First-principles data

crystal, symmetry, system, experiment, theory, result
GeV2O5, No. 70, -, -, r²SCAN+U, E_form -2.27 eV per atom
thulium(III) sulfide (Tm2S3), No. 10, -, Tm2S3 (novel type): density 6.06 g/cm³ (after shock compression), r2SCAN, mass density 5.09 g/cm3; energy above the convex hull of competing phases 82 meV atom⁻¹
SnNi9Hf2 (0001), No. 164, no spin, -, PBEsol, surface energy 1.98 J/m^2
LiK2RbGe3Si, No. 19, -, -, HSE06, computed E_gap 1.79 eV
Ta3TiC, No. 129, -, -, r2SCAN, magnetization M 0.00 μB/atom
Pt3TiSb5, No. 4, -, -, r²SCAN+rVV10, volume per atom 22.6 Å³ per atom
In2Fe4O9 (10-14), No. 165, -, -, r2SCAN, surface energy 1.28 J/m^2
vanadium arsenide (VAs), No. 194, (010) surface plane, -, r²SCAN+rVV10, surface energy 1.57 J/m^2
Pt2TiSc, No. 25, -, -, r2SCAN, mass density 11.64 g/cm3; energy above the convex hull of competing phases 13 meV atom⁻¹; crystal binding energy relative to isolated atoms 6.18 eV per atom; electronic density of states at the Fermi level N(E_F) 0.39 per eV per atom
W3O5, No. 62, -, -, HSE06, volume per atom 12.8 Å³ per atom
SnPd9Rh4Co6, No. 123, -, -, r2SCAN, E_form -0.10 eV per atom
Ti3Cu3Sb4, P21/c, -, -, r²SCAN+rVV10, computed E_gap 0.00 eV